[r²SCAN] tetragonal RhRuCa2Ge2 (P-4m2): Ru NQCC (absolute value) = 37.0 MHz, highest pure quadrupole resonance frequency of ruthenium = 11.1 MHz, Rh-site Vzz = 4.94 ×10²¹ V/m², rhodium electric field gradient (EFG) asymmetry parameter = 0.00, Ge-site Vzz = 2.05 ×10²¹ V/m², germanium electric field gradient (EFG) asymmetry parameter = 0.04
[r²SCAN] tetragonal Ga4Cu3RuLa2 (P-4m2): small-sphere absorption in water over the 400–700 nm range = 21 μm²/μm³, small-sphere absorption in water over the 700–1350 nm range = 4.9 μm²/μm³